Simulation summary

With r2SCAN, we obtain for In substituting for Al in CuGa4Al (I4/mcm) (1 in 4) an energy of substitution of 0.47 eV.

Calculations on the (101) surface of ZrPd5In4 (P4/mmm, No. 123) (6.5 Å thick) with HSE06 yield an electron work function of 4.17 eV.

Calculations on the (010) surface of SrMgAu (Pnma, No. 62) (8.9 Å thick) with HSE06 yield an electron work function of 3.02 eV.

Calculations on Nb5In (P4/mmm, No. 123) with HSE06 (remark: doubtful: it includes the strain energy of another functional's geometry) yield a formation energy of -0.05 eV/atom.

With HSE06, we obtain for the (0001) surface of ZrZn3 (P6_3/mmc, No. 194) (8.6 Å thick) a theoretical VBM–CBM gap of 0.00 eV.

With r2SCAN, we obtain for a neutral Ba monovacancy (V_Ba) in BaCu2Sb2 (P4/nmm, No. 129) (30-atom simulation cell, with respect to the elemental phases) an E_form of 4.05 eV.

Calculations on substitutional In on the Pd site (In_Pd) in Ba4PdAg3 (Pmm2, No. 25) (1 out of 4) with PET-OMat-S (machine-learned potential) yield an energy of substitution of 0.34 eV.

Calculations on RuFe2Al3 (P4/mmm) with HSE06 yield a theoretical VBM–CBM gap of 0.00 eV.

With PBEsol, we obtain for Fe substituting for Mo (site 2 of 3) in WMo3S2Se6 (Pmm2) (1 in 6) (remark: doubtful: it includes the strain energy of another functional's geometry) an energy of substitution of 2.55 eV.

Calculations on the (100) surface of Li2ZnSiS4 (I-4) (8.3 Å film) with PET-OMat-S (machine-learned potential) yield a surface energy per unit area of 0.52 J m-2.

Calculations on Cd8La2LiZn (Pmm2) with r2SCAN yield a mass density of 7.463 g/cm³, an average nearest-neighbour interatomic distance of 2.824 Å, an a of 4.466 Å, a b-axis lattice constant of 8.090 Å, a c lattice constant of 7.694 Å and an average distance between Zn and its 9 nearest neighbours of 2.869 Å.

Calculations on substitutional K on the Sr site (K_Sr) in BaSr4Ca4 (I4/mmm, No. 139) (1 out of 12) with HSE06 yield an energy of substitution of 0.46 eV.

With r2SCAN, we obtain for Sn substituting for Ge in Mg2Ir5B2Ge (P4/mbm) (1 in 4) an a of 9.454 Å, a c lattice constant of 2.936 Å, a ⟨d_NN⟩ (dopant site, 8-fold coordination) of 2.652 Å and a relative change in volume per atom of 1.540 %.

Calculations on IrPd2Te6 (P-31m) with MACE-MPA-0 (machine-learned potential) yield a formation energy of -0.36 eV/atom.

With r2SCAN, we obtain for substitutional P on the C site (P_C) (next to 2 Ta and 4 Ti) in Ti2TaNbC4 (Pmmm, No. 47) (1 out of 16) an a of 3.141 Å, a b-axis lattice constant of 4.458 Å, a c lattice constant of 6.285 Å, a ⟨d_NN⟩ (dopant site, 6-fold coordination) of 2.363 Å and a relative change in volume per atom of 2.869 %.

With HSE06, we obtain for substitutional In on the Fe site (In_Fe) in L12-ordered Fe3Pt (1 out of 24) (remark: doubtful: the cells may differ in a second way, such as a distortion that only some of them made, so their differences needn't come from the stated change) an electronic DOS in a window of about ±0.4 eV centered on the Fermi energy of 0.361 states/eV per atom, a spin polarization near E_F of -43.88 %, a net spin magnetization integrated over the cell of 74.38 μB and a maximum local spin moment of 3.472 μB.